DFT results

* HfZrO4 (Pc), Al on Hf's site next to Ta on Hf's site, polar orthorhombic phase, Hf and Zr in alternate (001) planes, charge -1, spin 1/2, about C1 symmetry, nucleus: Al with 6 O at 1.89 to 2.12 Å, part of the defect, 3.75 Å from the atom with the most spin: HSE06 (remark: the isotropic part lacks core polarization) smallest-magnitude principal component of A(²⁷Al) -0.18 MHz, principal ²⁷Al hyperfine coupling of second-largest magnitude -0.24 MHz, largest-magnitude principal component of A(²⁷Al) 0.90 MHz
* amorphous In-Ga-Zn oxide (In:Ga:Zn = 3:2:1), O atom (bonded to 2 In, 1 Ga and 1 Zn; 3.12 Å from the defect) at interstitial H (charge -1; as a hydroxyl; nearest metals Zn at 2.4 Å, Zn at 2.6 Å, Ga at 2.7 Å, In at 2.7 Å and In at 3.0 Å): r²SCAN (remark: such values missed their lab check; a learned potential made the glass; metals trap two of the electrons, and in HSE06 such forms are almost never as stable as charge +1; includes a lasting rearrangement of the glass) nuclear quadrupole coupling constant C_Q of ¹⁷O 2.86 MHz, η (EFG) 0.57